Computed values

tetragonal Hf2VZn(110) surface [P4/mmm] (6.9 Å thick film) was studied in HSE06 (remark: doubtful: it includes the strain energy of another functional's geometry), where its surface formation energy equals 1.43 J m⁻².
orthorhombic ScGeSe3 [Cmc2_1] was studied in r²SCAN+rVV10, where its theoretical band gap equals 0.00 eV.
monoclinic ordered K0.4Li0.6Br(010) surface [C2/m] (8.4 Å thick film) was studied in HSE06, where its theoretical minimum direct energy gap equals 5.346 eV.
Cu3VS2Te2 [Cmm2] was studied in r²SCAN, where its directional harmonic mean hole mass ⟨1/mh*⟩⁻¹ equals 0.451 m0.